SrMo2Ge2C [P4/mmm]; r2SCAN; wavelength (dip in reflectance) 460 nm; reflectance (dip in reflectance) 44 %
Ca2Au3ZnSn4 [P-4m2]; r2SCAN; wavelength (dip in reflectance) 620 nm; reflectance (dip in reflectance) 52 %
NdCoSi2 [#63]; r2SCAN; wavelength (dip in reflectance) 440 nm; reflectance (dip in reflectance) 39 %
TiMo8 [#139]; r2SCAN; wavelength (dip in reflectance) 410 nm; reflectance (dip in reflectance) 55 %
Y2MgCu [#63]; r2SCAN; wavelength (dip in reflectance) 500 nm; reflectance (dip in reflectance) 50 %
YScPd2Ga2 [#164]; r2SCAN; wavelength (dip in reflectance) 490 nm; reflectance (dip in reflectance) 39 %
Zr2PdCu3In2 [P-4m2]; r2SCAN; wavelength (dip in reflectance) 500 nm; reflectance (dip in reflectance) 37 %
Ca3Zn2Ga3 [Cmcm]; r2SCAN; wavelength (dip in reflectance) 400 nm; reflectance (dip in reflectance) 46 %
Ca2NiCuAs2 [#187]; r2SCAN; wavelength (dip in reflectance) 570 nm; reflectance (dip in reflectance) 31 %
BaGe [I41/amd]; r2SCAN; wavelength (dip in reflectance) 540 nm; reflectance (dip in reflectance) 38 %
ScMg2Sn [P4/mmm]; r2SCAN; wavelength (dip in reflectance) 630 nm; reflectance (dip in reflectance) 50 %
B2 ScRh [Pm-3m]; r2SCAN; wavelength (dip in reflectance) 420 nm; reflectance (dip in reflectance) 27 %